When Br5 Ni1 Rb2 in I4mm (at the lattice parameters of Cs<sub>2</sub>NiBr<sub>5</sub>) is calculated with MS1, the total magnetic moment per atom is 0.1 Bohr magnetons per atom. When Hg1 Mn3 Te4 in Pm is calculated with r2SCAN (remark: not the ground state), the total magnetic moment per atom is 1.9 Bohr magnetons per atom. When Mn2AsPSe8 in P-1 is calculated with HSE06, the total magnetic moment per atom is 0.4 Bohr magnetons per atom. When CoTiNi2N in P4/mmm is calculated with PBEsol+SOC (remark: doubtful), the total magnetic moment per atom is 0.0 Bohr magnetons per atom. We ran PBEsol on Co1 Cr1 Ni3 in Cm and found that its total magnetic moment per atom is 0.3 Bohr magnetons per atom. When CaMn2As2 in P-3m1 is calculated with r2SCAN+SOC (remark: not the ground state), the total magnetic moment per atom is 2.0 Bohr magnetons per atom. We ran PBEsol on Mg1 Mn1 Se2 in Cm (remark: not the ground state) and found that its total magnetic moment per atom is 1.2 Bohr magnetons per atom. We ran WC on Ti2CuPd5 in I4/mmm and found that its total magnetic moment per atom is 0.1 Bohr magnetons per atom. When ZrNi2Cu3 in P6/mmm (on the lattice of ZrNi2Zn3) is calculated with r2SCAN+rVV10, the total magnetic moment per atom is 0.0 Bohr magnetons per atom. When magnetite (Fe<sub>3</sub>O<sub>4</sub>) (under 20 GPa) is calculated with HSE06 (remark: doubtful: the run may have ended in a false, metastable or unconverged electronic or spin state), the total magnetic moment per atom is 2.0 Bohr magnetons per atom. In experiments on Fe3O4 (inverse spinel, Fd-3m) at ambient pressure, the saturation moment per atom is 0.586 μB (low temperature). When hexagonal close-packed Ni is calculated with WC+SOC, the total magnetic moment per atom is 0.6 Bohr magnetons per atom. Experimentally, Ni (Fm-3m) has a saturation moment per atom of 0.6 μB (bulk). We ran r2SCAN on Al1 Co2 Ni1 in P4/mmm and found that its total magnetic moment per atom is 0.8 Bohr magnetons per atom. When V2Co3Al in P4/mmm is calculated with WC, the total magnetic moment per atom is 0.7 Bohr magnetons per atom. When Gd3 O1 Sc1 in Pm-3m (under 3 GPa) is calculated with HISS (remark: not the ground state), the total magnetic moment per atom is 5.0 Bohr magnetons per atom. We ran vdW-DF-cx on Co1 Fe1 Pt2 in P4/mmm and found that its total magnetic moment per atom is 1.4 Bohr magnetons per atom. When Ni2 Pt7 in P-31m is calculated with HSEsol, the total magnetic moment per atom is 0.5 Bohr magnetons per atom. We ran HSE06 on L10-ordered IrMn ([110]–[001] shear strain: +3.6%) and found that its total magnetic moment per atom is 0.0 Bohr magnetons per atom. When BaCrNiAs2 in I-4m2 (+3.6% biaxial strain in the (100) plane, other dimensions held) is calculated with LDA, the total magnetic moment per atom is 0.4 Bohr magnetons per atom. When Ir4Co in I4/m is calculated with HSE06, the total magnetic moment per atom is 0.5 Bohr magnetons per atom. When Fe3 O1 Pd1 in Pm-3m (at the lattice parameters of Fe<sub>3</sub>PdN) is calculated with rVV10, the total magnetic moment per atom is 1.6 Bohr magnetons per atom. We ran r2SCAN on Co4 Rh1 in I4/m (+2% (001) biaxial strain, out-of-plane dimension fixed) and found that its total magnetic moment per atom is 1.7 Bohr magnetons per atom. When Ge4 La2 Mn2 Ni1 Pd1 in C222 is calculated with PBEsol, the total magnetic moment per atom is 0.7 Bohr magnetons per atom. We ran PBEsol on Mo1 Ti1 V2 in Fm-3m (at the lattice parameters of TiNb<sub>2</sub>Mo) and found that its total magnetic moment per atom is 0.3 Bohr magnetons per atom. When Ba3Ti2S6 in I4/mmm (+1% biaxial strain in the (001) plane) is calculated with r2SCAN, the total magnetic moment per atom is 0.2 Bohr magnetons per atom.